Simulation summary

DFT (PBEsol) run on Hf3CN2 [#71] finished: net magnetization = 0.00 μB per atom
r2SCAN meta-GGA run on Ce2NiAl4Ge2 [#139] finished: elongation of the equilibrium morphology = 1, flatness of the Wulff construction = 1.24, dominant facet family's share of the equilibrium crystal shape (ECS) area = 24 %, mean specific surface energy of the Wulff polyhedron = 1.136 J m⁻², formation energy of a 5 nm nanoparticle = -0.487 eV atom⁻¹, Wulff crystal sphericity = 0.94
HSE06 hybrid DFT run on TlNdTe2 [#166] (remark: 4f levels left out) finished: calculated minimum direct energy gap = 1.80 eV, bandgap calculated with spin–orbit coupling (SOC) = 0.82 eV
r2SCAN meta-GGA run on alpha-FeSi2, dilute Os solute finished: solution energy of Os relative to its pure element = -0.38 eV, solution enthalpy ΔH_sol of Os at the solid solubility limit = 1.06 eV, Os solute misfit volume ΔV = 8.3 Å3
r2SCAN meta-GGA run on BaAu3Ga2 [#63] finished: bulk modulus B = 73 GPa
r²SCAN, against HSE06's band edges run on cation-ordered wurtzite Zn3WN4, substitutional vanadium impurity at the W site finished: donor level below the CBM = 3.25 eV, acceptor transition level relative to the valence band maximum = 0.59 eV, depth of the defect's deepest level from the nearer band edge = 0.59 eV
r2SCAN meta-GGA run on Ca3GeSi2O9 [#15] finished: density = 3.21 g/cm³, E_hull (compound itself excluded from the hull) = 31 meV atom⁻¹, E_coh = 6.00 eV atom⁻¹
derived from HSE06, and from the study of self-trapping (r²SCAN, with the carrier's self-interaction removed), with any spin-orbit correction run on Sr2MgTeO6 [#12] finished: calculated electron polaron level relative to the valence band maximum, with any spin-orbit correction to E_g = 2.71 eV
r²SCANh run on Zn8MoTe7O32 [C2] finished: calculated energy gap = 2.85 eV
r2SCAN meta-GGA run on RuIr2 [#164] finished: bulk modulus B = 366 GPa
r2SCAN meta-GGA run on Ca8Y7Bi8GaSe32 [#8] finished: bulk modulus B = 39 GPa
r²SCAN+rVV10 run on RbSbF5 [P1] finished: net magnetization = 0.00 μB per atom
HSE06 hybrid DFT run on Al2SbP [I-42d] finished: calculated minimum direct energy gap = 1.80 eV, bandgap calculated with spin–orbit coupling (SOC) = 1.70 eV
the study of a defect (r²SCAN+rVV10, along one configuration coordinate) run on hexagonal BN, substitutional Si impurity at the N site finished: defect luminescence FWHM at 300 K = 0.57 eV, defect Huang-Rhys factor S = 5.6
r²SCAN+U run on Al2TiO5 [#36] finished: bulk modulus B = 210 GPa
r2SCAN meta-GGA run on Mg5Ag3 (3 0 1) [#140] finished: surface energy per unit area = 0.98 J m⁻²